reaction Ir(EtCp)(cod)* + O* → Ir(cyclo[C(CHCH3)CHCHCHCH])(cod)* + OH* on Ir(211) precovered with 7.7 O per nm², 1.82 nm² cell, cod: 1,5-cyclooctadiene by rev-vdW-DF2 (remark: this method missed its lab check on clean surfaces' barriers) -> activation barrier from the separately adsorbed reactants 0.80 eV
reaction Ru(EtCp)2* + O* → Ru(EtCp)* + cyclo[C(CH2CH3)CHCH(O)CHCH]* on Ru(10-11) by r2SCAN+rVV10//rev-vdW-DF2 (remark: the same calculation in rev-vdW-DF2 missed its lab check; only an estimate, as no saddle converged) -> activation barrier from the separately adsorbed reactants 1.76 eV
reaction Ni(tmeda)(C2H5)Cl* + H* → Ni(tmeda)Cl* + C2H6* on Al-terminated Ni2Al3(10-11), tmeda: tetramethylethylenediamine by RPBE//rev-vdW-DF2 (remark: a bond is so stretched that an adsorbate may be little more than its pieces; a pose with a barely broken bond is lower) -> activation barrier from the separately adsorbed reactants 1.37 eV
the reaction Al(CH3)2Cl* + RuF5* → Al(CH3)2ClF* + RuF4* on Al/Ru-terminated RuAl(110) by optB88-vdW//rev-vdW-DF2 (remark: the same calculation in rev-vdW-DF2 missed its lab check; the path may rise further; only an estimate, as no saddle converged; further bonds break past the saddle) -> activation barrier from the separately adsorbed reactants 0.34 eV